Relaxed structures from a DFT study of NbCl5 adsorbed on Si-terminated NbSi2(10-12) precovered with 16.9 Nb per nm²

They can include metastable forms and reference structures, such as a clean host or a free molecule. Learned potentials proposed many of the starting structures, and made any amorphous part.

A slab (Cl5Nb54Si60), relaxed in rev-vdW-DF2 with the first 45 atoms held:
119
Lattice="14.3393 0 0 -4.658 10.7008 0 0 0 27.5" pbc="T T F"
Si 10.837 1.617 6
Si 6.56 2.243 6.037
Si -0.275 5.184 6
Si 9.787 5.81 6.037
Si 2.952 8.751 6
Si -1.325 9.377 6.037
Si 13.782 0.504 6.487
Si 2.67 4.071 6.487
Si 5.897 7.638 6.487
Nb 8.364 0.541 6.881
Si 4.105 1.081 6.863
Nb 11.592 4.108 6.881
Si 7.332 4.648 6.863
Nb 0.479 7.674 6.881
Si 10.559 8.215 6.863
Nb 0.284 2.986 7.313
Nb 3.511 6.553 7.313
Nb 6.738 10.12 7.313
Nb 1.702 0.082 7.744
Nb 4.929 3.648 7.744
Nb 8.156 7.215 7.744
Si 9.119 3.031 7.763
Si -1.993 6.598 7.763
Si 1.234 10.165 7.763
Si 12.238 1.901 8.138
Si 1.126 5.468 8.138
Si 4.353 9.035 8.138
Si 6.803 2.023 8.588
Si 2.526 2.649 8.626
Si 10.03 5.59 8.588
Si 5.753 6.216 8.626
Si -1.082 9.157 8.588
Si 8.981 9.783 8.626
Si 9.748 0.911 9.076
Si -1.364 4.478 9.076
Si 1.863 8.045 9.076
Nb 4.331 0.947 9.47
Si 0.071 1.487 9.451
Nb 7.558 4.514 9.47
Si 3.298 5.054 9.451
Nb 10.785 8.081 9.47
Si 6.525 8.621 9.451
Nb 10.589 3.393 9.901
Nb -0.523 6.96 9.901
Nb 2.704 10.526 9.901
Nb 0.895 4.035 10.343
Si -2.813 10.558 10.345
Nb 12.009 0.473 10.356
Si 5.076 3.433 10.372
Si 8.296 6.998 10.358
Nb 4.132 7.613 10.374
Si 8.183 2.304 10.69
Si 11.417 5.873 10.687
Si 0.306 9.441 10.685
Si 2.781 2.429 11.242
Si 12.862 2.993 11.187
Si 6.004 5.993 11.238
Si 1.764 6.564 11.163
Si 9.226 9.53 11.2
Si 4.965 10.146 11.19
Si 5.696 1.271 11.648
Si 8.957 4.826 11.615
Si -2.174 8.37 11.638
Si 10.307 1.941 12.017
Si -0.801 5.503 12.015
Si 2.446 9.065 12.008
Nb 6.77 8.488 12.129
Nb 0.333 1.351 12.163
Nb 3.555 4.909 12.159
Nb 6.619 3.754 12.44
Nb 3.335 0.146 12.458
Nb 9.787 7.28 12.489
Nb 7.966 0.87 12.806
Nb 11.224 4.398 12.783
Nb 0.113 7.946 12.752
Si 12.142 0.338 12.937
Si 1.084 3.952 12.929
Si 4.278 7.468 13.026
Si -4.04 9.773 13.432
Si 7.069 6.323 13.591
Si 3.466 2.661 13.717
Si 1.823 6.442 13.744
Si 12.851 2.816 13.806
Si 4.983 9.988 13.758
Nb 5.544 1.229 14.285
Nb 8.907 4.705 14.256
Nb -2.176 8.212 14.294
Nb -0.695 5.382 14.545
Nb 2.507 9.088 14.531
Nb 10.371 1.861 14.557
Si -0.126 9.655 14.625
Si 7.612 2.644 14.707
Si 10.934 6.108 14.7
Nb 5.312 4.276 14.829
Nb 2.351 0.427 14.998
Nb 13.647 0.662 15.019
Nb 8.861 7.852 15.01
Nb 5.745 7.982 15.128
Nb 0.647 2.737 15.152
Nb 2.357 4.527 15.303
Nb 6.899 10.147 15.414
Nb 3.633 6.659 15.643
Nb 11.568 3.938 15.949
Nb 8.249 0.468 15.953
Nb 0.592 7.527 15.972
Nb 7.051 5.518 16.412
Nb 3.66 2.298 16.501
Nb -1.939 6.616 16.724
Nb 1.039 10.409 16.73
Nb 9.085 3.192 16.766
Nb -1.563 9.245 16.832
Nb 6.307 2.527 16.928
Nb 9.62 5.95 16.92
Cl 1.891 5.881 17.493
Cl 5.413 7.182 17.559
Nb 4.285 4.79 17.785
Cl 6.632 4.263 18.725
Cl 3.196 2.704 18.838
Cl 3.958 5.702 20.009

A slab (Cl5Nb54Si60), relaxed in rev-vdW-DF2 with the first 45 atoms held:
119
Lattice="14.3393 0 0 -4.658 10.7008 0 0 0 27.5" pbc="T T F"
Si 10.837 1.617 6
Si 6.56 2.243 6.037
Si -0.275 5.184 6
Si 9.787 5.81 6.037
Si 2.952 8.751 6
Si -1.325 9.377 6.037
Si 13.782 0.504 6.487
Si 2.67 4.071 6.487
Si 5.897 7.638 6.487
Nb 8.364 0.541 6.881
Si 4.105 1.081 6.863
Nb 11.592 4.108 6.881
Si 7.332 4.648 6.863
Nb 0.479 7.674 6.881
Si 10.559 8.215 6.863
Nb 0.284 2.986 7.313
Nb 3.511 6.553 7.313
Nb 6.738 10.12 7.313
Nb 1.702 0.082 7.744
Nb 4.929 3.648 7.744
Nb 8.156 7.215 7.744
Si 9.119 3.031 7.763
Si -1.993 6.598 7.763
Si 1.234 10.165 7.763
Si 12.238 1.901 8.138
Si 1.126 5.468 8.138
Si 4.353 9.035 8.138
Si 6.803 2.023 8.588
Si 2.526 2.649 8.626
Si 10.03 5.59 8.588
Si 5.753 6.216 8.626
Si -1.082 9.157 8.588
Si 8.981 9.783 8.626
Si 9.748 0.911 9.076
Si -1.364 4.478 9.076
Si 1.863 8.045 9.076
Nb 4.331 0.947 9.47
Si 0.071 1.487 9.451
Nb 7.558 4.514 9.47
Si 3.298 5.054 9.451
Nb 10.785 8.081 9.47
Si 6.525 8.621 9.451
Nb 10.589 3.393 9.901
Nb -0.523 6.96 9.901
Nb 2.704 10.526 9.901
Nb 12.004 0.463 10.346
Si 5.08 3.42 10.345
Nb 0.897 4.035 10.312
Si 8.327 6.99 10.362
Nb 4.122 7.61 10.357
Si -2.783 10.558 10.377
Si 8.204 2.305 10.737
Si 0.297 9.456 10.737
Si 11.411 5.861 10.756
Si 12.838 3.02 11.148
Si 2.749 2.412 11.233
Si 6.021 6.001 11.207
Si 1.746 6.58 11.158
Si 9.215 9.531 11.207
Si 4.961 10.165 11.19
Si 5.715 1.259 11.677
Si 8.993 4.81 11.659
Si -2.192 8.398 11.711
Nb 0.272 1.358 12.006
Si 10.374 1.865 12.029
Si -0.777 5.44 12.023
Si 2.471 9.038 12.027
Nb 3.57 4.956 12.063
Nb 6.765 8.484 12.069
Nb 6.56 3.768 12.451
Nb 9.789 7.31 12.519
Nb 3.31 0.202 12.604
Nb 8.011 0.811 12.843
Nb 0.107 7.895 12.764
Si 1.023 3.842 12.876
Nb 11.31 4.267 12.862
Si 12.16 0.169 13.049
Si 4.296 7.426 13.004
Si -4.044 9.892 13.431
Si 3.884 2.861 13.496
Si 7.032 6.357 13.531
Si 1.955 6.527 13.781
Si 5.232 10.067 13.851
Si -1.115 2.848 14.125
Nb 9.01 4.93 14.324
Nb 5.708 1.355 14.371
Si 0.171 9.729 14.442
Nb 1.648 1.61 14.47
Nb -2.126 8.488 14.461
Nb 10.529 1.868 14.586
Si 7.836 2.732 14.591
Nb -0.479 5.461 14.59
Si 11.25 6.184 14.566
Nb 2.691 9.058 14.569
Nb 8.416 8.365 14.757
Nb 5.483 4.511 14.922
Nb 2.306 4.357 15.012
Nb 13.502 0.542 15.209
Nb 5.61 7.961 15.166
Nb 8.386 0.558 15.937
Nb 0.582 7.691 15.923
Nb 11.597 4.017 15.994
Nb 3.545 6.475 15.953
Nb -1.556 10.66 16.053
Nb 6.714 10.197 16.16
Nb 7.286 5.888 16.327
Nb 3.731 2.46 16.409
Nb 0.309 2.996 16.528
Nb 9.739 6.312 16.651
Nb 1.102 10.626 16.739
Nb 9.065 3.318 16.777
Nb -1.759 6.521 16.792
Nb 6.506 2.664 16.869
Nb 1.2 5.303 17.81
Cl -1.308 4.229 18.136
Cl 2.187 2.87 18.35
Cl 3.484 6.241 18.339
Cl 0.013 7.513 18.377
Cl 1.019 5.099 20.223

A slab (Cl5Nb54Si60), relaxed in rev-vdW-DF2 with the first 45 atoms held:
119
Lattice="14.3393 0 0 -4.658 10.7008 0 0 0 27.5" pbc="T T F"
Si 10.837 1.617 6
Si 6.56 2.243 6.037
Si -0.275 5.184 6
Si 9.787 5.81 6.037
Si 2.952 8.751 6
Si -1.325 9.377 6.037
Si 13.782 0.504 6.487
Si 2.67 4.071 6.487
Si 5.897 7.638 6.487
Nb 8.364 0.541 6.881
Si 4.105 1.081 6.863
Nb 11.592 4.108 6.881
Si 7.332 4.648 6.863
Nb 0.479 7.674 6.881
Si 10.559 8.215 6.863
Nb 0.284 2.986 7.313
Nb 3.511 6.553 7.313
Nb 6.738 10.12 7.313
Nb 1.702 0.082 7.744
Nb 4.929 3.648 7.744
Nb 8.156 7.215 7.744
Si 9.119 3.031 7.763
Si -1.993 6.598 7.763
Si 1.234 10.165 7.763
Si 12.238 1.901 8.138
Si 1.126 5.468 8.138
Si 4.353 9.035 8.138
Si 6.803 2.023 8.588
Si 2.526 2.649 8.626
Si 10.03 5.59 8.588
Si 5.753 6.216 8.626
Si -1.082 9.157 8.588
Si 8.981 9.783 8.626
Si 9.748 0.911 9.076
Si -1.364 4.478 9.076
Si 1.863 8.045 9.076
Nb 4.331 0.947 9.47
Si 0.071 1.487 9.451
Nb 7.558 4.514 9.47
Si 3.298 5.054 9.451
Nb 10.785 8.081 9.47
Si 6.525 8.621 9.451
Nb 10.589 3.393 9.901
Nb -0.523 6.96 9.901
Nb 2.704 10.526 9.901
Nb 0.894 4.036 10.341
Nb 12.01 0.469 10.361
Si 5.082 3.428 10.354
Si 8.305 7.003 10.355
Nb 4.128 7.608 10.376
Si -2.816 10.555 10.356
Si 8.198 2.303 10.693
Si 11.416 5.88 10.695
Si 0.323 9.437 10.702
Si 2.771 2.411 11.208
Si 12.852 2.994 11.188
Si 6 5.999 11.236
Si 1.753 6.586 11.174
Si 9.237 9.549 11.215
Si 4.963 10.145 11.199
Si 5.715 1.264 11.633
Si 8.952 4.839 11.617
Si -2.178 8.376 11.661
Si 10.323 1.924 12.018
Si -0.797 5.501 12.018
Nb 3.546 4.901 12.093
Nb 6.775 8.485 12.111
Si 2.466 9.053 12.054
Nb 0.322 1.359 12.152
Nb 3.36 0.159 12.445
Nb 6.617 3.741 12.429
Nb 9.779 7.304 12.496
Nb 7.989 0.849 12.805
Nb 11.218 4.415 12.794
Nb 0.119 7.942 12.778
Si 1.066 3.931 12.916
Si 12.115 0.295 12.988
Si 4.257 7.37 13.066
Si -4.113 9.816 13.507
Si 3.63 2.678 13.566
Si 7.043 6.376 13.601
Si 12.864 2.806 13.758
Si 1.872 6.498 13.818
Si 5.05 10.021 13.803
Nb 5.645 1.277 14.29
Nb 8.92 4.775 14.261
Nb -2.157 8.306 14.344
Nb 10.448 1.878 14.549
Nb -0.659 5.423 14.553
Nb 2.58 9.043 14.615
Si -0.05 9.707 14.632
Si 7.722 2.65 14.683
Nb 5.366 4.404 14.736
Si 10.952 6.184 14.703
Nb 2.333 0.557 14.92
Nb 8.805 7.914 15.014
Nb 13.49 0.692 15.108
Nb 2.433 4.443 15.105
Nb 0.586 2.783 15.194
Nb 5.607 7.962 15.194
Nb 6.709 10.141 15.777
Nb 11.615 3.983 15.905
Nb 3.497 6.588 15.936
Nb 8.287 0.5 16.023
Nb 0.62 7.578 16.066
Nb 3.955 2.22 16.279
Nb 7.184 5.606 16.306
Nb -1.906 6.619 16.748
Nb 9.14 3.275 16.795
Nb -1.542 9.331 16.788
Nb 6.385 2.66 16.895
Nb 9.636 5.975 16.939
Nb 1.069 10.473 16.866
Cl 5.555 7.029 17.631
Nb 3.532 8.724 17.777
Cl 5.367 10.57 17.904
Cl 1.968 6.735 18.045
Cl 1.76 10.038 19.107
Cl 4.171 8.311 20.094

A slab (Cl5Nb54Si60), relaxed in rev-vdW-DF2 with the first 45 atoms held:
119
Lattice="14.3393 0 0 -4.658 10.7008 0 0 0 27.5" pbc="T T F"
Si 10.837 1.617 6
Si 6.56 2.243 6.037
Si -0.275 5.184 6
Si 9.787 5.81 6.037
Si 2.952 8.751 6
Si -1.325 9.377 6.037
Si 13.782 0.504 6.487
Si 2.67 4.071 6.487
Si 5.897 7.638 6.487
Nb 8.364 0.541 6.881
Si 4.105 1.081 6.863
Nb 11.592 4.108 6.881
Si 7.332 4.648 6.863
Nb 0.479 7.674 6.881
Si 10.559 8.215 6.863
Nb 0.284 2.986 7.313
Nb 3.511 6.553 7.313
Nb 6.738 10.12 7.313
Nb 1.702 0.082 7.744
Nb 4.929 3.648 7.744
Nb 8.156 7.215 7.744
Si 9.119 3.031 7.763
Si -1.993 6.598 7.763
Si 1.234 10.165 7.763
Si 12.238 1.901 8.138
Si 1.126 5.468 8.138
Si 4.353 9.035 8.138
Si 6.803 2.023 8.588
Si 2.526 2.649 8.626
Si 10.03 5.59 8.588
Si 5.753 6.216 8.626
Si -1.082 9.157 8.588
Si 8.981 9.783 8.626
Si 9.748 0.911 9.076
Si -1.364 4.478 9.076
Si 1.863 8.045 9.076
Nb 4.331 0.947 9.47
Si 0.071 1.487 9.451
Nb 7.558 4.514 9.47
Si 3.298 5.054 9.451
Nb 10.785 8.081 9.47
Si 6.525 8.621 9.451
Nb 10.589 3.393 9.901
Nb -0.523 6.96 9.901
Nb 2.704 10.526 9.901
Si -2.814 10.558 10.346
Nb 12.008 0.475 10.362
Si 5.082 3.437 10.365
Nb 0.893 4.038 10.356
Si 8.304 6.991 10.354
Nb 4.127 7.606 10.366
Si 8.209 2.306 10.706
Si 11.415 5.88 10.709
Si 0.316 9.432 10.685
Si 2.776 2.433 11.2
Si 12.839 3.01 11.194
Si 5.999 5.967 11.226
Si 1.738 6.566 11.185
Si 9.219 9.543 11.191
Si 4.973 10.157 11.199
Si 5.735 1.266 11.621
Si 8.967 4.821 11.621
Si -2.193 8.386 11.653
Si 10.347 1.916 12.044
Si -0.78 5.487 12.019
Si 2.439 9.068 12.026
Nb 0.307 1.348 12.093
Nb 3.539 4.922 12.137
Nb 6.773 8.467 12.113
Nb 3.369 0.195 12.412
Nb 6.624 3.721 12.459
Nb 9.765 7.3 12.5
Nb 8.004 0.835 12.816
Nb 11.246 4.417 12.817
Nb 0.088 7.983 12.788
Si 12.116 0.266 13.022
Si 0.973 3.834 12.987
Si 4.291 7.465 12.973
Si 3.718 2.712 13.541
Si 7.067 6.286 13.544
Si -4.244 9.822 13.481
Si 1.753 6.378 13.732
Si 12.962 2.811 13.814
Si 5.088 10.047 13.874
Nb 5.679 1.216 14.271
Nb 8.966 4.734 14.297
Nb -2.257 8.397 14.314
Nb 10.503 1.855 14.615
Nb -0.682 5.455 14.562
Nb 2.502 8.999 14.555
Si -0.177 9.781 14.631
Si 7.744 2.619 14.747
Si 10.931 6.232 14.744
Nb 2.19 0.765 14.759
Nb 5.435 4.289 14.852
Nb 8.637 7.955 14.999
Nb 2.3 4.3 15.123
Nb 5.771 7.941 15.097
Nb 13.505 0.653 15.194
Nb 3.703 6.434 15.334
Nb 0.31 2.83 15.847
Nb 11.656 4.02 15.923
Nb 0.512 7.626 15.908
Nb 8.245 0.423 16.004
Nb 6.524 10.253 16.083
Nb 3.914 2.066 16.279
Nb 7.305 5.536 16.311
Nb -1.878 6.854 16.742
Nb -1.59 9.528 16.792
Nb 1.06 10.314 16.799
Nb 6.314 2.48 16.918
Nb 9.169 3.043 16.92
Nb 9.616 5.877 16.982
Cl 8.713 10.18 17.463
Nb 12.15 1.742 17.655
Cl 9.785 0.586 18.065
Cl 0.131 2.67 18.223
Cl 11.028 3.99 18.48
Cl 12.172 1.29 20.04

A slab (Cl5Nb54Si60), relaxed in rev-vdW-DF2 with the first 45 atoms held:
119
Lattice="14.3393 0 0 -4.658 10.7008 0 0 0 27.5" pbc="T T F"
Si 10.837 1.617 6
Si 6.56 2.243 6.037
Si -0.275 5.184 6
Si 9.787 5.81 6.037
Si 2.952 8.751 6
Si -1.325 9.377 6.037
Si 13.782 0.504 6.487
Si 2.67 4.071 6.487
Si 5.897 7.638 6.487
Nb 8.364 0.541 6.881
Si 4.105 1.081 6.863
Nb 11.592 4.108 6.881
Si 7.332 4.648 6.863
Nb 0.479 7.674 6.881
Si 10.559 8.215 6.863
Nb 0.284 2.986 7.313
Nb 3.511 6.553 7.313
Nb 6.738 10.12 7.313
Nb 1.702 0.082 7.744
Nb 4.929 3.648 7.744
Nb 8.156 7.215 7.744
Si 9.119 3.031 7.763
Si -1.993 6.598 7.763
Si 1.234 10.165 7.763
Si 12.238 1.901 8.138
Si 1.126 5.468 8.138
Si 4.353 9.035 8.138
Si 6.803 2.023 8.588
Si 2.526 2.649 8.626
Si 10.03 5.59 8.588
Si 5.753 6.216 8.626
Si -1.082 9.157 8.588
Si 8.981 9.783 8.626
Si 9.748 0.911 9.076
Si -1.364 4.478 9.076
Si 1.863 8.045 9.076
Nb 4.331 0.947 9.47
Si 0.071 1.487 9.451
Nb 7.558 4.514 9.47
Si 3.298 5.054 9.451
Nb 10.785 8.081 9.47
Si 6.525 8.621 9.451
Nb 10.589 3.393 9.901
Nb -0.523 6.96 9.901
Nb 2.704 10.526 9.901
Nb 0.896 4.037 10.347
Nb 12.005 0.461 10.364
Si 5.082 3.433 10.387
Si 8.302 7.004 10.359
Nb 4.126 7.608 10.355
Si -2.815 10.554 10.351
Si 8.197 2.301 10.686
Si 11.426 5.875 10.684
Si 0.294 9.447 10.686
Si 2.772 2.426 11.229
Si 12.873 2.971 11.179
Si 5.997 5.972 11.219
Si 1.756 6.563 11.159
Si 9.218 9.52 11.225
Si 4.954 10.151 11.215
Si 8.995 4.836 11.578
Si -2.183 8.363 11.643
Si 5.687 1.28 11.652
Si 10.315 1.941 12.046
Si -0.782 5.511 11.997
Si 2.419 9.091 12.01
Nb 6.754 8.468 12.147
Nb 0.336 1.339 12.171
Nb 3.539 4.882 12.164
Nb 6.659 3.766 12.441
Nb 3.325 0.145 12.476
Nb 9.811 7.248 12.497
Nb 0.1 7.956 12.75
Nb 7.956 0.921 12.832
Nb 11.283 4.398 12.784
Si 1.045 3.95 12.95
Si 12.122 0.311 12.974
Si 4.201 7.472 12.951
Si 7.175 6.272 13.473
Si -4.088 9.748 13.474
Si 3.257 2.57 13.742
Si 1.849 6.503 13.712
Si 12.882 2.764 13.82
Si 4.924 9.975 13.779
Nb 9.042 4.623 14.186
Nb 5.49 1.268 14.289
Nb -2.192 8.208 14.29
Nb -0.673 5.452 14.511
Nb 2.508 9.061 14.537
Nb 10.396 1.819 14.595
Si -0.157 9.679 14.638
Si 7.556 2.694 14.748
Nb 5.104 4.205 14.749
Si 10.974 6.083 14.769
Nb 5.675 7.793 14.992
Nb 2.228 0.415 15.068
Nb 13.62 0.614 15.117
Nb 8.837 7.754 15.065
Nb 2.355 4.596 15.21
Nb 0.613 2.789 15.329
Nb 6.844 9.971 15.425
Nb 3.589 6.643 15.684
Nb 8.219 0.483 15.931
Nb 0.563 7.546 15.937
Nb 11.733 3.893 16.013
Nb 7.195 5.31 16.032
Nb 3.589 2.206 16.548
Nb -1.837 6.647 16.747
Nb 1.041 10.464 16.729
Nb 9.054 3.084 16.819
Nb 6.197 2.559 16.918
Nb 9.567 5.728 16.946
Nb -1.556 9.335 16.922
Cl 8.765 9.505 17.051
Cl -0.521 3.329 17.523
Nb 0.688 0.912 17.667
Cl 2.484 2.301 18.726
Cl -2.855 9.66 18.925
Cl 13.494 0.843 19.514
